First-principles data

Q: What does r2SCAN meta-GGA give for Mg2YNi2 in #139?
A: The unit-cell parameter a is 3.993 angstrom, the unit-cell parameter c is 11.43 angstrom, the calculated density is 4.643 g cm⁻³ and the ⟨dNN⟩ is 2.563 angstrom.

Q: What does HSE06 hybrid DFT give for InGa3Al3P7 in #160?
A: The calculated VBM–CBM gap is 1.76 eV.

Task: estimate the PET-OMat-S+D3(BJ) (machine-learned potential) result for SnSi5C6 in #156.
Answer: formation enthalpy -0.04 eV atom⁻¹

Task: estimate the rVV10 result for Al3InSe8 in Cm.
Answer: hole eff. mass (directional harmonic avg.) 0.602 m0 and highest phonon frequency at q = 0 for the cell used in the calculation 337.0 cm-1

Task: estimate the PET-MAD-S 1.6 (machine-learned potential) result for Y3AuAl3Ge2 in #189.
Answer: lowest zone-center optical phonon frequency (negative if imaginary) 74.34 cm-1

Q: What does r2SCAN meta-GGA give for Ba2PbSrO4 in #123?
A: The mean atomic volume is 19.4 Å^3/atom.

Q: What does HISS give for Mn4SSeTe2 in #160 (using the Zn4SSeTe2 cell parameters)?
A: The net magnetic moment μ is 2.50 μB per atom.

Q: What does vdW-DF2 give for Ag3Al2GaO6 in C2/m (remark: doubtful)?
A: The hole eff. mass (directional harmonic avg.) is 1.452 m0.